r²SCAN+rVV10 run on La4Sb2I3 (P-3m1) finished: incompressibility = 29 GPa
r²SCAN run on Ga₂GeS (I4̄2d) finished: percentage of the positive CTE contribution offset by negative-Grüneisen modes at 300 K (r2SCAN) = 3 %, orientationally averaged coefficient of linear thermal expansion αL at 300 K from fully quasiharmonic r²SCAN calculations = 9.3 ppm/°C, relaxation strength for thermoelastic damping (TED) at 300 K from r2SCAN = 7.93 parts per thousand